Calculated properties

DFT-r2SCAN gives a (30-31) slab of V3WN4 (space group #187) a surface energy of 3.00 J/m². DFT-r2SCAN predicts that a (0 0 1) slab of LuO(NO3) (space group #82) has a surface energy of 0.23 J/m².